RPBE//rev-vdW-DF2 run on the reaction CH3OH* → CH3O* + H* on Ru(0001) precovered with 11.8 F per nm², 1.02 nm² cell (remark: the barrier may be too high, as the path starts above the reactants' lowest state) finished: activation energy from the adsorbed reactant = 2.06 eV, reverse activation energy relative to the separately adsorbed products = 0.89 eV, Ea,app (from the gas-phase reactant) = 1.52 eV, ETS(covered) − ETS(clean), both relative to the gas phase = 0.80 eV
optB88-vdW//rev-vdW-DF2 run on NH3* → NH2* + H* on Rh(100) (remark: the same calculation in rev-vdW-DF2 missed its lab check) finished: activation energy from the adsorbed reactant = 1.03 eV, Ea,app (from the gas-phase reactant) = -0.14 eV